Task: estimate the r2SCAN result for an additional H atom in a-Ti42Si8N50 (mean over cells) (remark: not checked against measurements; a learned potential made the glass).
Answer: zero-point correction to the activation energy of permeation (from H2 gas) 0.01 eV

Q: What does r2SCAN give for an additional N atom in a-MoN (mean over cells) (remark: not checked against measurements; the glass itself settled at a saddle, which makes this unsure; one hop may have a higher saddle; the chain of hops may not join up in DFT; leaves out a cell with no converged saddle; exchange with the host's own atoms wasn't searched, and may be easier; a learned potential made the glass)?
A: The zero-point correction to the activation energy of permeation (from N2 gas) is 0.00 eV.

Q: What does r2SCAN give for an additional N atom in a-Ta36Si14N50 (mean over cells) (remark: not checked against measurements; a saddle's energy may be too low, if the glass itself settled; a cell of the glass isn't fully settled; exchange with the host's own atoms wasn't searched, and may be easier; a learned potential made the glass)?
A: The zero-point correction to the activation energy of permeation (from N2 gas) is 0.00 eV.

Task: estimate the r2SCAN result for an extra H atom in amorphous W2N (mean over cells) (remark: not checked against measurements; a learned potential made the glass).
Answer: zero-point correction to the activation energy of permeation (from H2 gas) 0.05 eV

Task: estimate the r2SCAN result for an additional Cl atom in a-WN (mean over cells) (remark: not checked against measurements; leaves out a cell with no converged saddle; a learned potential made the glass).
Answer: zero-point correction to the activation energy of permeation (from Cl2 gas) 0.03 eV